{"compound": "NbO6SnTa", "space_group": "Cm, no. 8", "method": "HSE06", "mean Nb–neighbor distance (6 nearest neighbors) [Å]": 2.058}